Simulation summary

PBEsol predicts that Ga2S3 (space group Cm, no. 8) (uniaxial ε_[001] = +1.6%, ε_⊥ = 0) has a calculated VBM–CBM gap of 1.25 eV. Experiment gives unstrained Ga2S3 (Cc) a band gap of 3.2 eV.